First-principles data

HSE06 on r²SCAN geometries gives a Zn atom (bonded to 4 O at 1.91 to 1.98 Å) in amorphous InGaZnO4 (cooled at 3 K/ps) (defect-free, quenched sample 3) (remark: such values missed their lab check; a learned potential made the glass) a zinc-67 quadrupolar coupling C_Q of -17.9 MHz.